DFT results

According to transition-state theory on r2SCAN+rVV10, the reaction O-H* + Ti(NMe2)4 → O-Ti(NMe2)3* + HNMe2 (Ti(NMe2)4 = tetrakis(dimethylamido)titanium) at a full inhibitor layer of acetic acid (bound by AcOH + OH* → C2H3O2* + H2O; 3.4 per nm²), less one molecule per cell, on amorphous SiO₂ surface bearing 4.1 OH groups per nm² (at a gas pressure of 10 Pa, in a 1.45 nm² simulation cell) (remark: not checked against measurements; from a constrained structure, not a true saddle; one patch of a glass that a learned potential made; the separated products may be too high; the slab has a lower form; with estimated vibrations) has a log10 of the net turnover frequency in s⁻¹ at 150 °C, neglecting competing reactions of 3.1, a log10 of the net turnover frequency in s⁻¹ at 250 °C, neglecting competing reactions of 1.6 and a log10 of the net turnover frequency in s⁻¹ at 350 °C, neglecting competing reactions of 0.5.